First-principles data

tetragonal La3Co4Si2B2Br in P4/mmm by r²SCAN -> volume 17.5 Å³/atom
Ni3GeBi in P-6m2, (0001) surface by RPBE (remark: relaxed again to a volume 8% larger than its try's) -> adsorption energy of H by RPBE 0.12 eV
Ba2FeS4 in P-1, neutral S vacancy, S-rich by r2SCAN+rVV10 -> formation energy 1.07 eV
orthorhombic Sr17Ti14O45 in Amm2 by r2SCAN+U -> share of the equilibrium shape on its main form of face 61 %
tetragonal CsLa3TeSe2 in P4/nmm by r2SCAN+rVV10 -> density 5.15 g/cm³, cohesive energy 4.81 eV/atom, states at Fermi level 0.584 per eV per atom
trigonal Nb2Re in P-3m1, H_i by r²SCAN (remark: in a cell of 9 atoms) -> binding energy of one added H atom -0.23 eV, volume that one added H atom takes up 3.1 Å³
B20 MnSi in P213, (100) surface by r²SCAN (remark: on (100), O next to Mn, H to Si) -> energy of H2O's fragments side by side in r2SCAN -0.43 eV
Bi3SbS6 in P21/m by an optimally tuned hybrid (PBE-based) -> tuned share of exact exchange at short range 18.9 %, spread of the Wannier function that it's tuned on 3.43 Å²
tetragonal ZrSb2 in P4/nmm, (101) facet by r²SCAN -> surface energy 0.73 J/m2
rhombohedral Cr2Mo3O12 in R-3 by r²SCAN -> density 3.42 g/cm³, energy above competing phases -26 meV/atom, cohesive energy 5.61 eV/atom
tetragonal TmCo4Sn6 in I-42m by r²SCAN -> density 9.04 g/cm³, energy above competing phases 42 meV/atom, states at Fermi level 0.44 per eV per atom
triclinic SrZr(PO4)2 in P-1 by r²SCAN -> formation energy -3.06 eV/atom
hexagonal InRe3N6 in P6322 by r²SCAN -> formation energy -0.16 eV/atom
trigonal Hf4Ta3Hg2B12 in P-3m1 by r²SCAN -> density 12.74 g/cm³, cohesive energy 6.71 eV/atom, states at Fermi level 0.229 per eV per atom
ZnPtV2O8 in C2/m by r2SCAN+U -> formation energy -1.83 eV/atom
tetragonal CaLaSc3RuSn2 in P4/mmm by r²SCAN -> volume 26.0 Å³/atom